Calculated properties

* gaseous CH3C(CH2)NC(CH3)NCCH2: PBE0-D3(BJ) shortest C-H distance 1.080 Å, longest C-H distance 1.09 Å, shortest C-C distance 1.300 Å, longest C-C distance 1.49 Å, shortest C-N distance 1.210 Å, longest C-N distance 1.41 Å
* Gd/Ta co-doped tetragonal HfO<sub>2</sub> (P42/nmc) with 6.25% Gd and 6.25% Ta on the cation sites, σ = 0, single SQS configuration, Hf<sub>28</sub>Gd<sub>2</sub>Ta<sub>2</sub>O<sub>64</sub>: r²SCAN+rVV10 (remark: this method missed its lab check; the tetragonal cell is distorted, and is tetragonal only on average; functionals disagree widely) mean static permittivity (at fixed strain) 42.7, lowest principal static permittivity (at fixed strain) 20.2, middle principal static permittivity (at fixed strain) 49.1, highest principal static permittivity (at fixed strain) 59.0
* Si-terminated IrSi(011) surface with one Si atom at 1.5 Å depth replaced by Sb, cell edges b₀ < a₀ < c₀: rev-vdW-DF2 (remark: this method missed its lab check on pure metals; metastable, as the impurity lies lower away from the site; reference state: a whole plane shifted sideways, so it may depend on the slab's size) segregation energy (from the like site 4.5 Å deep, negative if this site is favored) 0.16 eV
* gas-phase reaction Mo(C6H6)(CO)3 → Mo(C6H6)(CO)2 + CO: a collision-limit estimate on r²SCAN-D4//PBE0-D3(BJ) (remark: not checked against measurements) log10 of an upper bound on the high-pressure rate constant in s⁻¹ (200 °C) -8.3, log10 of an upper bound on the high-pressure rate constant in s⁻¹ (300 °C) -3.7, log10 of an upper bound on the high-pressure rate constant in s⁻¹ (400 °C) -0.4
* bare Mo(110) vs. AlN(0001) with every outermost Al atom capped, NH<sub>2</sub>:NH<sub>3</sub> = 3:1, initial uptake of MoO2Cl2 after the inhibitor bis(dimethylamino)dimethylsilane (100 Pa; a layer with a one-molecule gap in each cell wherever it stays), P<sub>prec</sub> = 10 Pa: transition-state theory on optB88-vdW//r²SCAN+rVV10 (no better than guessing on published processes) (remark: r2SCAN+rVV10 missed its lab check on sticking probabilities; first steps on ideal surfaces, not a film's selectivity; the limits are for a further step that takes 1 s or no time; this approach missed its lab check on selectivity; uptake on AlN is rough; uptake on Mo(110) is rough) lower limit of log10 of the uptake rate on Mo(110) over that on AlN (250 °C) 3.0, lower limit of log10 of the uptake rate on Mo(110) over that on AlN (400 °C) 3.7, lower limit of log10 of the uptake rate on Mo(110) over that on AlN (550 °C) 4.0, upper limit of log10 of the uptake rate on Mo(110) over that on AlN (250 °C) 6.0, upper limit of log10 of the uptake rate on Mo(110) over that on AlN (400 °C) 5.9, upper limit of log10 of the uptake rate on Mo(110) over that on AlN (550 °C) 5.9
* MgF2(110), reaction MgCl* + F* + SiCl4(g) → MgCl2* + SiFCl3(g) at a top Mg atom (originally bonded to 5 F), 1.58 nm² cell: HSE06-D3(BJ)//r²SCAN+rVV10 (remark: not checked against measurements; a state may be metastable) reaction energy of the ligand's uptake -0.28 eV
* Nb_Mo in free-standing monolayer 2H-MoS<sub>2</sub> under 2% biaxial compressive strain: rev-vdW-DF2 (remark: such values missed their lab check) transition level above valence band (0/-1) 0.47 eV, transition level below conduction band (0/-1) 1.34 eV, transition level relative to the vacuum level (0/-1) -5.59 eV
* Si-terminated MoSi2(10-11) slab (hexagonal bulk structure) with SiCH3 adsorbed: rev-vdW-DF2 net Bader charge on the adsorbate 0.09 e, work function change on adsorption (one adsorbate per 1.07 nm²) -0.40 eV, highest harmonic wavenumber of the adsorbate 3029 cm-1
* an extra Cu atom in amorphous Sc2O3, charge +2, Fermi level at mid-gap, mean over cells' lowest sites: PBEsol on r²SCAN geometries (remark: not checked against measurements; a learned potential made the glass) solution energy (against bulk Cu) 1.62 eV, solution energy (against a free Cu atom) -2.46 eV
* zinc-blende BP (space group F-43m), Sb on B's site, charge +2, no free-carrier scattering, 1e20 defects/cm³: r²SCAN + T-matrix and Boltzmann transport (remark: this method missed its lab check on dopants that give free carriers) reduction of the lattice thermal conductivity at 300 K 71 %, added thermal resistivity at 300 K 5.2 m K/kW
* Si–O bond cleavage in Si(OH)<sub>3</sub>-OSiH<sub>3</sub> (a cluster model of SiO<sub>2</sub>) by OH⁻ in aqueous solution, 4 added explicit waters, c(etchant) = 1 mol/L, along the associative path: ωB97M-V/C-PCM//B3LYP-D4 (remark: this method missed its lab check; the change with temperature is unreliable) log10 of the Eyring rate per bond in s⁻¹ (80 °C, 1 mol/L of etchant) 4.0
* one Re atom on a substrate-free 1H-MoS<sub>2</sub> single layer with an isolated S vacancy in the upper atomic plane of S: r²SCAN+rVV10 (remark: not checked against measurements; from below, a trap on the path costs more to leave; assumes that the spin changes freely) barrier to pass through the sheet from where it lands (from above) 3.49 eV, barrier to pass through the sheet from where it lands (from below) 0.86 eV
* isolated slab with 5 metal-atom layers built from bulk Fm-3m ZrO<sub>2</sub> in the (100) orientation, no adsorbates, symmetry imposed: r²SCAN+rVV10 (remark: not checked against measurements; keeps its phase only while its symmetry is held) surface stress along the cell's 5.08 Å edge (positive if tensile) 3.30 N/m, surface stress perpendicular to the cell's 5.08 Å edge (positive if tensile) 3.30 N/m, magnitude of the shear surface stress along the cell's 5.08 Å edge 6.02 N/m
* Ni substituting for Si at the asymmetric 104° grain boundary (2 -3 5)/(-1 0 -1) in MnP-type NiSi, lowest-energy of the configurations sampled, 1.58 antisite atoms nm⁻²: RPBE (remark: not checked against measurements; may depend on the cell's size) segregation energy from a substitutional site in bulk NiSi (negative if bound) (mean per antisite atom) -1.74 eV
* Al2Lu (space group Fd-3m), interstitial Al, in an open site, not as a dumbbell, lowest such form found: PBEsol + dilute-defect thermodynamics with r²SCAN vibrations (remark: not checked against measurements) log10 of the equilibrium concentration per lattice site at 400 °C (stoichiometric crystal) -25.9, log10 of the equilibrium concentration per lattice site at 400 °C (0.2 at.% excess Al) -23.5, log10 of the equilibrium concentration per lattice site at 400 °C (0.2 at.% excess Lu) -28.4
* scission of surface-bound CH<sub>3</sub>NCO into surface-bound CH<sub>3</sub>N and CO on Ru(10-11): harmonic transition-state theory on optB88-vdW//rev-vdW-DF2 (remark: the same calculation in rev-vdW-DF2 missed its lab check on barriers) log10 of the forward rate constant in s⁻¹ (200 °C) 9.1, log10 of the forward rate constant in s⁻¹ (300 °C) 9.8, log10 of the forward rate constant in s⁻¹ (400 °C) 10.4, log10 of the backward rate constant in s⁻¹ (300 °C, per site at unit coverages) -1.1, log10 of the reaction probability per collision from the gas (300 °C) 0.0
* YNiGe3 (space group Cmmm), r2SCAN structure, axes a < c < b: DFT-PBEsol ballistic conductance per area (across the (001) plane) 0.428 ×10¹⁵ S/m², ballistic conductance per area (across the (100) plane) 0.446 ×10¹⁵ S/m², ballistic conductance per area (across the (010) plane) 0.210 ×10¹⁵ S/m², ballistic conductance per area (across the (110) plane) 0.439 ×10¹⁵ S/m², ballistic conductance per area (across the (101) plane) 0.412 ×10¹⁵ S/m², ballistic conductance per area (across the (011) plane) 0.423 ×10¹⁵ S/m²
* P42/nmc-phase ZrO<sub>2</sub> whose cation sites are 6.25% Ba and whose O sites are 3.12% vacant, the vacancies compensating the dopant, Zr<sub>30</sub>Ba<sub>2</sub>O<sub>62</sub> SQS supercell, one configuration, matched to the polar phase's (001) plane at -2% biaxial strain, own lowest-energy orientation: DFT (LDA) (remark: the same calculation in r2SCAN+rVV10 missed its lab check; the tetragonal cell is distorted, and is tetragonal only on average) mean static permittivity (at fixed strain) 35.4, static permittivity normal to the film (at fixed strain, with its fourfold axis along the film's normal) 27.2, lowest principal static permittivity (at fixed strain) 27.1, middle principal static permittivity (at fixed strain) 35.8, highest principal static permittivity (at fixed strain) 43.3
* alpha-quartz SiO2 (space group P3221), Ga on Si's site next to interstitial H, charge -1, spin 1/2, about C1 symmetry, nucleus: O with 1 Si at 1.59 Å, 1 H at 1.66 Å and 1 Ga at 1.93 Å, 1.93 Å from the atom with the most spin: PBEsol on HSE06 geometries (remark: this charge is never the stable one; the sign means little, as η is near 1) quadrupole coupling eQVzz/h of ¹⁷O 3.44 MHz
* gas-phase dissociative electron attachment e⁻ + SnH2(OMe2) → SnH2⁻ + Me2O: PBE0-D3(BJ)//ωB97X-D3(BJ) (remark: not checked against measurements) thermochemical threshold energy at 0 K -0.61 eV
* Si substitutional at the Ga site of freestanding single-layer GaS: dielectric-dependent range-separated hybrid r²SCAN (remark: such values missed their lab check) transition level above valence band (+1/0) 2.97 eV, transition level below conduction band (+1/0) 1.32 eV, transition level relative to the vacuum level (+1/0) -4.36 eV, transition level above valence band (0/-1) 3.14 eV, transition level below conduction band (0/-1) 1.15 eV, transition level relative to the vacuum level (0/-1) -4.19 eV
* Pca2₁ Hf<sub>0.5</sub>Zr<sub>0.5</sub>O<sub>2</sub> with 3.12% Sr on cation sites, compensated by vacancies on 1.56% of O sites, (111) film, ε<sub>xx</sub> = ε<sub>yy</sub> = -1%, single SQS cell (Zr<sub>16</sub>Hf<sub>15</sub>SrO<sub>63</sub>): r²SCAN+rVV10 effective coordination number of Sr 6.3, mean bond length of Sr 2.434 Å, effective coordination number of Hf 6.7, mean bond length of Hf 2.122 Å, effective coordination number of Zr 6.7, mean bond length of Zr 2.137 Å
* C (space group Fd-3m), W on C's site, neutral, 2 unpaired electrons, 1e20 defects/cm³: PBEsol (partly with r²SCAN force constants) + T-matrix and Boltzmann transport (remark: the same calculation in r2SCAN missed its lab check; leaves out scattering by the defect's spin or reorientation; from a small supercell, whose images affect the defect strongly) reduction of the lattice thermal conductivity at 300 K 83 %, added thermal resistivity at 300 K 2.1 m K/kW
* amorphous InGaZnO<sub>4</sub> cooled from the melt at 270 K/ps, O atom (neighbours Zn at 1.89 Å (which has 4 O), Zn at 1.95 Å (5 O), In at 2.02 Å (5 O); 3.09 Å from the defect) at an O vacancy (charge +2; the missing O was bonded to 1 In, 1 Ga and 2 Zn; nearest metals In at 2.4 Å, Zn at 2.4 Å, Ga at 2.6 Å, Zn at 3.0 Å and Zn at 3.2 Å): HSE06 ΔSCF on r²SCAN geometries (remark: not checked against measurements; a learned potential made the glass; without the cell's charged background, about 0.2 eV higher per unit of positive charge) core-level O 1s binding-energy shift (relative to its element's mean in the defect-free film) -1.00 eV